## Cd$_2$Zn$_2$S$_3$Te [R3m]
Stillinger-Weber (force field) results
modulus of rigidity (Hill average): 32.99 GPa
E$_{VRH}$: 87.57 GPa
elastic modulus C$_{11}$: 146.2 GPa
elastic modulus C$_{12}$: 66.17 GPa
elastic modulus C$_{13}$: 55.33 GPa
elastic modulus C$_{33}$: 119.7 GPa

## Nb$_2$CoAl$_3$ [Cmmm]
SOGGA11 results
near-Fermi-level density of states (DOS, window half-width ≈ 0.2 eV): 0.703 states/eV per atom
spin polarization P close to the Fermi level: -28.98 %
largest atomic spin magnetic moment: 0.642 μB

## Y$_9$In$_3$O$_2$ [P$\bar{3}$m1], applied [11$\bar{2}$0]–[1$\bar{1}$00] shear of +1.8%
DFT (PBEsol) results
near-Fermi-level density of states (DOS, window half-width ≈ 0.4 eV): 0.771 states/eV per atom
E$_{strain}$: 1.036 meV atom⁻¹
shear stress: 0.793 GPa

## Sn$_3$S$_4$Te$_2$ [P3m1], biaxially strained by +2% in the (0001) plane
r2SCAN+D3(BJ) results
mean atomic volume: 26.4 A^3/atom

## CsLuCl$_2$Br$_2$ [R3m], external pressure of 1.5 GPa
rev-vdW-DF2 results
calculated minimum vertical band gap: 4.341 eV

## MgMnSi [P4/nmm], uniaxial [001] strain of -1.2%
MVS results
near-Fermi-level density of states (DOS, window half-width ≈ 0.2 eV): 0.536 states/eV per atom
spin polarization P close to the Fermi level: 3.96 %
largest atomic spin magnetic moment: 2.897 μB

## CoAl$_6$Ge$_2$ [P$\bar{6}$]
r2SCAN meta-GGA results
mass per unit volume: 4.149 g/cm3
⟨d$_{NN}$⟩: 2.447 Å

## FePt5 [P4/mmm]
MACE-MPA-0 (machine-learned potential) results
elastic modulus C$_{44}$: 76.43 GPa
Poisson's ratio from the Hill-averaged bulk and shear moduli: 0.371
polycrystalline longitudinal elastic wave velocity v$_l$: 4.255 km/s
isotropic aggregate V$_S$: 1.924 km/s
θ$_D$^el: 260.8 K

## PdS$_2$F$_2$ [P$\bar{1}$]
rev-vdW-DF2 results
mass per unit volume: 3.776 g/cm3
⟨d$_{NN}$⟩: 1.983 Å
length of lattice vector a: 5.609 Å
b lattice parameter: 5.678 Å
unit-cell parameter c: 6.196 Å
mean first-shell distance at the S site: 1.918 Å

## Pb$_3$ZrTi$_2$O$_9$ [Pm], uniaxial [001] strain of +2.4%
PET-MAD-S 1.6 (machine-learned potential) results
E$_{strain}$: 2.959 meV atom⁻¹
uniaxial stress σ (positive in tension): 2.623 GPa

## PbMgSe$_2$ [Pmmn]
rev-vdW-DF2 results
remark: without LO-TO splitting
ω$_{max}$(Γ): 324 cm⁻¹

## Co$_4$LiGaGe$_2$ [P4/mmm]
r2SCAN meta-GGA results
ΔE$_f$: -0.12 eV per atom